formula	space group	functional	energy above the convex hull of competing phases [meV atom⁻¹]	cohesive energy per atom [eV atom⁻¹]	electronic density of states at the Fermi level N(EF) [per eV per atom]
monoclinic Ga₄NbZr	C2/m, #12	r²SCAN	38	4.38	0.28